DFT results

Calculations on the Hf2Si(10-10) surface [P-62m, no. 189] (12.5 Å film) with vdW-DF2 yield a density of electronic states g(E) within roughly 0.2 eV on either side of the Fermi level of 0.773 states/eV per atom.